Calculated properties

r2SCAN+rVV10 run on α-cristobalite SiO2(101) with 4.9 single silanols per nm², reaction O-Ti(C5Me5)(OMe)2* + H2O → O-Ti(C5Me5)(OH)(OMe)* + MeOH (co-reactant's ligand exchange; following O-H* + Ti(C5Me5)(OMe)3 → O-Ti(C5Me5)(OMe)2* + MeOH; the grafted Ti is bonded to one O of the surface), 1.63 nm² cell finished: TS bond length of the new Ti-O bond = 2.25 angstrom, H-O distance at the transition state (a bond that the reaction forms, shorter of two) = 1.08 Å, H-O distance at the transition state (a bond that the reaction forms, longer of two) = 1.37 Å, transition-state O-H bond length, shorter of the two bonds broken = 1.07 angstrom, interatomic O-H distance at the TS for the longer of two bonds that break = 1.36 angstrom, saddle-point distance R(Ti···O) of the bond broken in the reaction = 2.08 angstrom